Computed values

Calculations on an (110)-oriented 180° domain boundary in polar orthorhombic HfO2, space group Pca2_1 (with the tetragonal pattern reversed and the polar layers shifted by half a cell) with HSE06 on r2SCAN+rVV10 geometries (remark: not checked against measurements) yield an EDW of 763.5 mJ/m² and a barrier to translate the whole wall by one step with each O remaining in its original cation tetrahedron of 124.5 mJ/m².
With DFT (PBEsol), we obtain for the 180° domain wall on the (31-40) plane in wurtzite CuBr (IDB* domain wall, kink-to-kink distance 3½ cells, elementary step carried by the kinks already present) (remark: not checked against measurements; the functionals may have ended in unlike forms of the wall) an EDW of -9.6 mJ/m².
Calculations on an (010)-oriented 180° domain boundary in polar orthorhombic Hf0.250Zr0.750O2, space group Pca2_1 (tetragonal distortion pattern reversed across the wall, polar layers aligned, Pbca-like at the wall, single random configuration of 168 sites) with r2SCAN on r2SCAN+rVV10 geometries (remark: not checked against measurements) yield an EDW of -18 mJ/m².
With HSE06 on r2SCAN+rVV10 geometries, we obtain for the 180° domain wall on (010) in polar orthorhombic (Pca21) Zr0.821Ce0.179O2 (with the tetragonal pattern reversed and the polar layers in register, which is locally Pbca, one random arrangement of 168 sites) (remark: not checked against measurements) an EDW of 9 mJ/m².